Tl3Dy3PaS8 (R-3m)
functional: r²SCAN+rVV10 shifted to the HSE06 gap
remark: 4f levels left out
calculated onset–gap separation (E_onset − E_gap): 0.44 eV
direct optical absorption onset E_onset at 10 μm⁻¹: 4.68 eV
absorption coefficient at 589 nm from direct transitions: 0.54 per μm
ideal solar cell efficiency η (thickness L = 0.5 μm, direct absorption): 13.7 %

Tl2BiCuCl6 (I4mm)
functional: r²SCAN shifted to the HSE06 gap with spin–orbit coupling
calculated onset–gap separation (E_onset − E_gap): 0.45 eV
direct optical absorption onset E_onset at 10 μm⁻¹: 2.34 eV
absorption coefficient at 589 nm from direct transitions: 0.00 per μm
ideal solar cell efficiency η (thickness L = 0.5 μm, direct absorption): 14.4 %

CsNaBi (P-1)
functional: r²SCAN shifted to the HSE06 gap with spin–orbit coupling
calculated onset–gap separation (E_onset − E_gap): 0.20 eV
direct optical absorption onset E_onset at 10 μm⁻¹: 1.06 eV
absorption coefficient at 589 nm from direct transitions: 23 per μm
ideal solar cell efficiency η (thickness L = 0.5 μm, direct absorption): 5.2 %

Rb2NpO4(O2) (Immm)
functional: r²SCAN shifted to the HSE06 gap
calculated onset–gap separation (E_onset − E_gap): 0.03 eV
direct optical absorption onset E_onset at 10 μm⁻¹: 4.06 eV
absorption coefficient at 589 nm from direct transitions: 0.00 per μm
ideal solar cell efficiency η (thickness L = 0.5 μm, direct absorption): 3.2 %

CaPaNb2O8 (I-4)
functional: r²SCAN shifted to the HSE06 gap
calculated onset–gap separation (E_onset − E_gap): 0.06 eV
direct optical absorption onset E_onset at 10 μm⁻¹: 2.77 eV
absorption coefficient at 589 nm from direct transitions: 6.5 per μm
ideal solar cell efficiency η (thickness L = 0.5 μm, direct absorption): 19.7 %

C17H12N2O (P-1)
functional: r²SCAN+rVV10 shifted to the HSE06 gap
calculated onset–gap separation (E_onset − E_gap): 0.02 eV
direct optical absorption onset E_onset at 10 μm⁻¹: 2.66 eV
absorption coefficient at 589 nm from direct transitions: 0.00 per μm
ideal solar cell efficiency η (thickness L = 0.5 μm, direct absorption): 9.6 %

Na3LaAc2Te6 (C2/m)
functional: r²SCAN+rVV10 shifted to the HSE06 gap
calculated onset–gap separation (E_onset − E_gap): 0.63 eV
direct optical absorption onset E_onset at 10 μm⁻¹: 2.88 eV
absorption coefficient at 589 nm from direct transitions: 0.00 per μm
ideal solar cell efficiency η (thickness L = 0.5 μm, direct absorption): 5.7 %

BaSrAs2 (P-62m)
functional: r²SCAN+rVV10 shifted to the HSE06 gap
calculated onset–gap separation (E_onset − E_gap): 0.78 eV
direct optical absorption onset E_onset at 10 μm⁻¹: 2.13 eV
absorption coefficient at 589 nm from direct transitions: 9.0 per μm
ideal solar cell efficiency η (thickness L = 0.5 μm, direct absorption): 14.6 %